Computed values

* Mo (Im-3m), Al-S pair (Al on Mo's site and S on Mo's site), 108-site supercell, 3.08 Å apart, on lattice sites 2.73 Å apart, sharing no host neighbours: DFT-r2SCAN closest S-Mo contact 2.41 angstrom, S off-site displacement 0.35 angstrom